{"formula": "GaAlIn2Zr4", "sg": "Cmmm", "case": "superlattice with 1/1 periodicity", "xc": "GGA-PBEsol", "remark": "doubtful: differences from other cells or methods may come from unequal k-meshes, smearings or other settings", "R at 589 nm [%]": 47.96, "real refractive index (589 nm)": 3.139, "extinction coefficient k at 589 nm": 2.645, "real refractive index (193 nm)": 1.373, "extinction coefficient k at 193 nm": 2.791}
{"formula": "Ti3Zr3Sc2P4", "sg": "Pmn21", "case": "superlattice with 2/2 periodicity", "xc": "r²SCAN", "theoretical E_gap [eV]": 0.00}
{"formula": "In2Ag3Cu3", "sg": "R-3m", "case": "superlattice with 2/2 periodicity", "xc": "MACE-MPA-0 (machine-learned potential)", "formation energy per atom [eV/atom]": 0.03}
{"formula": "ordered RhAl0.5Ga0.5", "sg": "P-3m1", "case": "superlattice with 3/3 periodicity", "xc": "PET-MAD-S 1.6 (machine-learned potential)", "bulk modulus B_0 [GPa]": 181}
{"formula": "Al3CuTi2", "sg": "P-6m2", "xc": "r²SCAN", "D(E) averaged from about 0.4 eV below to about 0.4 eV above E_F [states/eV per atom]": 0.422}
{"formula": "CuBSeS", "sg": "I212121", "case": "superlattice with 1/1 periodicity", "xc": "HSE", "optical transition energy (median) [eV]": 6.773}
{"formula": "RuTa5", "sg": "Cmmm", "xc": "PET-MAD-S 1.6 (machine-learned potential)", "formation energy per atom [eV/atom]": -0.16}
{"formula": "TaNbCo6", "sg": "P4/mmm", "case": "1 + 1 superlattice", "xc": "GGA-PBEsol", "formation energy per atom [eV/atom]": -0.24}
{"formula": "SnZr3", "sg": "P63/mmc", "xc": "LDA", "theoretical E_gap [eV]": 0.00, "experiment": "SnZr3 (A15, Pm-3n): band gap = 0 eV (a metal, no gap)"}
{"formula": "AgPSe", "sg": "Pnma", "xc": "r²SCAN", "cell volume per atom [A^3/atom]": 22.7}
{"formula": "TiHfGe2O8", "sg": "P2/c", "case": "superlattice with 2/2 periodicity", "xc": "PBEsol+DMFT", "largest persistent d-electron local moment in the paramagnet [μB]": 0.014, "largest unscreened (instantaneous) d-shell local moment [μB]": 1.149}
{"formula": "ordered Sn0.5Ge0.5O2", "sg": "I-4m2", "xc": "GGA-PBEsol", "m_e* [m_e]": 0.23}